Computed values

* V₂ThCaO₈ in I4̄m2, no. 119: DFT (r2SCAN) mean Bader basin volume (Ca) 11.6 Å³, mean Bader basin volume (Th) 17.0 Å³, mean Bader basin volume (V) 7.5 Å³, mean Bader basin volume (O) 15.8 Å³
* Np₂PaS₆ in Immm, no. 71: DFT (r2SCAN) mean Bader basin volume (Pa) 18.5 Å³, mean Bader basin volume (Np) 19.3 Å³, mean Bader basin volume (S) 25.2 Å³
* AlRu₂ in Cmcm, no. 63: DFT (r2SCAN) mean Bader basin volume (Ru) 17.6 Å³, mean Bader basin volume (Al) 4.9 Å³
* Ba2TiSe5 in P21/c: r²SCAN+rVV10 mean Bader basin volume (Ba) 26.5 Å³, mean Bader basin volume (Ti) 10.6 Å³, mean Bader basin volume (Se) 33.2 Å³